crystal & space group & system & functional & remark & result \\
\hline
KLaHfZrO6 & #216 & - & r2SCAN & doubtful & reciprocal of the direction-averaged inverse hole effective mass 1.365 m₀ \\
TaNbO5 & #6 & +3% uniaxial strain along [001] & PBE & - & reciprocal of the direction-averaged inverse hole effective mass 2.038 m₀; E_strained − E_unstrained 3.109 meV atom⁻¹; tension-positive uniaxial stress 2.953 GPa \\
InGa2AlO6 & R3 & +1.2% biaxial strain in the (0001) plane & PBE & doubtful & reciprocal of the direction-averaged inverse hole effective mass 1.673 m₀ \\
P2Se5 & #43 & -1.2% biaxial strain in the (100) plane & PBEsol & - & reciprocal of the direction-averaged inverse hole effective mass 0.776 m₀; E_strained − E_unstrained 0.922 meV atom⁻¹; half-trace of the in-plane stress tensor (compression negative) -0.261 GPa \\